Calculated properties

Within rev-vdW-DF2//r2SCAN+rVV10, the reaction O-Al(iBu)2* + H2O → O-Al(iBu)(OH)* + isobutane (co-reactant's ligand exchange; following O-H* + Al(iBu)3 → O-Al(iBu)2* + isobutane; the grafted Al is bonded to one O and one OH of the surface) on hydroxylated α-phase Al2O3(0001) at 15.3 bridging OH per nm² (lateral cell size 1.37 nm²) (remark: r2SCAN+rVV10 missed its lab check on barriers) is found to have a transition-state energy above the adsorbed reactants of 0.81 eV, a transition-state energy relative to the separated reactants of 0.13 eV and a reverse barrier from the adsorbed products of 2.21 eV.